Formula	Space group	System	Functional	Remark	Result	measured
SrCaCl4	Cmmm	-	DFT-PBEsol	-	mean electronic dielectric constant ε_∞ 2.743; directionally averaged long-wavelength refractive index 1.656	-
monoclinic Ag5AlF8	C2/m, no. 12	-	DFT-r2SCAN	doubtful	mean electronic dielectric constant ε_∞ 3.020; directionally averaged long-wavelength refractive index 1.738	-
tetragonal Cd2GeSe4	I-42m, no. 121	+2.4% equibiaxial strain in (001), other strain components zero	r2SCAN+D3(BJ)-ATM	-	mean electronic dielectric constant ε_∞ 6.023; directionally averaged long-wavelength refractive index 2.454	-
rhombohedral CsAsSTe	R3m, no. 160	-	GAM	doubtful	mean electronic dielectric constant ε_∞ 11.52; directionally averaged long-wavelength refractive index 3.394	-
monoclinic Sc2Se2O6ClF	Pm, no. 6	-	DFT-PBEsol	-	mean electronic dielectric constant ε_∞ 3.465; directionally averaged long-wavelength refractive index 1.861	-
wurtzite gallium phosphide	P6_3mc, no. 186	(11-20)-plane biaxial strain: +1%	r2SCAN+D3(BJ)-ATM	-	mean electronic dielectric constant ε_∞ 9.280; directionally averaged long-wavelength refractive index 3.046	unstrained GaP (F-43m): electronic permittivity = 9.075 (single crystal), refractive index = 3.2 (298 K)
Al4AsSb3	Pmm2	-	DFT-PBEsol	doubtful	mean electronic dielectric constant ε_∞ 11.55; directionally averaged long-wavelength refractive index 3.398	-
monoclinic indium oxide (In2O3)	C2/m, no. 12	-	DFT-PBEsol	doubtful	mean electronic dielectric constant ε_∞ 5.258; directionally averaged long-wavelength refractive index 2.293	In2O3 (Ia-3): electronic permittivity = 4.5; In2O3 (cubic, Tl2O3 type, Ia-3): refractive index = 2.08 (at 589.3 nm)
orthorhombic ordered BaSe0.25Te0.75	Cmmm, no. 65	(001)-plane biaxial strain: -0.8%	N12	-	mean electronic dielectric constant ε_∞ 5.803; directionally averaged long-wavelength refractive index 2.409	-
Lu2Al2GaN5	R-3m	-1.2% uniaxial strain along [1-100]	r2SCAN+D3(BJ)-ATM	-	mean electronic dielectric constant ε_∞ 7.063; directionally averaged long-wavelength refractive index 2.658	-
monoclinic K2YBiSe4	P2/m, no. 10	-	r2SCAN+D3(BJ)-ATM	-	mean electronic dielectric constant ε_∞ 6.228; directionally averaged long-wavelength refractive index 2.496	-
rhombohedral LiAu2BiCl6	R-3, no. 148	-	HLE16	-	mean electronic dielectric constant ε_∞ 3.462; directionally averaged long-wavelength refractive index 1.861; signed birefringence (n_ε − n_ω) -0.197	-